DFT results

cubic perovskite SrNbO$_{3}$ by r2SCAN -> G-modulus 90 GPa, elastic modulus 234 GPa
Cd$_{3}$MnTe$_{4}$ (#25) by r2SCAN+rVV10 -> G-modulus 13 GPa, elastic modulus 36 GPa
Al$_{3}$VO$_{6}$ (#146) by r2SCAN+U -> G-modulus 124 GPa, elastic modulus 319 GPa
NaPO$_{3}$ (sodium metaphosphate) (#2) by r2SCAN -> G-modulus 28 GPa, elastic modulus 70 GPa